With r²SCAN molecular dynamics, we obtain for the recoil ejection of F from the surface of rearranged form of fluorinated β-Ga2O3(010), with terminal F and bridging F (outermost F atom with 1 F-Ga bond to the surface, 5.731 eV recoil along the outward surface normal, 1.37 nm² cell, 0 K, single trajectory) a magnetic moment within the F's atomic spheres (at 7.49 fs) of 0.00 μB, a magnetic moment within the F's atomic spheres (at 17.21 fs) of 0.00 μB, a magnetic moment within the F's atomic spheres (at 31 fs) of 0.55 μB, a magnetic moment within the F's atomic spheres (at 48.72 fs) of 0.67 μB and a magnetic moment within the F's atomic spheres (at 69.72 fs) of 0.76 μB.